Simulation summary

Calculations on CdMg2S2Se (Imm2, No. 44) with PBEsol+U (remark: doubtful) yield a reciprocal of the direction-averaged inverse hole effective mass of 0.826 m_e.

Calculations on AgLiAl2Se4 (silver lithium aluminum selenide) (I-4, No. 82) with SOGGA yield a Hill shear modulus of 17.05 GPa, a VRH Young's modulus of 45.92 GPa, an elastic stiffness c11 of 66.58 GPa, an elastic stiffness c12 of 40.41 GPa, an elastic stiffness c13 of 43.53 GPa and an elastic stiffness c33 of 60.71 GPa.

Calculations on CuIn4AlS8 (copper indium aluminum sulfide) (P-42m, No. 111) with PBEsol yield a Hill shear modulus of 19.44 GPa, a VRH Young's modulus of 49.34 GPa, an elastic stiffness c11 of 51.92 GPa, an elastic stiffness c12 of 28.71 GPa and an elastic stiffness c13 of 27.75 GPa.

With HSE06, we obtain for FeRhCoSi (iron rhodium cobalt silicide) (F-43m, No. 216) (+2% strain applied along the [001] axis) a near-Fermi-level density of states (DOS, window half-width ≈ 0.2 eV) of 0.127 states/eV per atom, a near-E_F spin polarization of 91.36 %, a max. atomic spin moment m_s of 3.554 μB, a total energy per atom referenced to zero strain of 2.407 meV atom⁻¹ and a uniaxial tensile stress (negative in compression) of 3.446 GPa.

Calculations on Cs2AgAuTe2 (cesium silver gold telluride) (P-6m2, No. 187) with PBEsol yield a formation energy of -0.65 eV per atom.

Calculations on ZrHfAg (P4/nmm) (on the lattice of ZrTaAg) with r2SCAN yield a ⟨d_NN⟩ of 2.890 angstrom and an avg. NN distance at the Hf site (14 neighbors) of 3.183 angstrom.

With r²SCAN+SOC, we obtain for Ag2PbTe3 (Imm2) a mean atomic volume of 34.6 Å³ per atom.

Calculations on OsSi4P4 (P1) (+3% uniaxial strain along [010]) with r2SCAN yield a frequency of the lowest Γ-point optical mode (negative values denote imaginary frequencies) of 181.8 cm-1, a direction-averaged optical dielectric constant of 13.23 and an orientationally averaged refractive index in the long-wavelength limit of 3.638.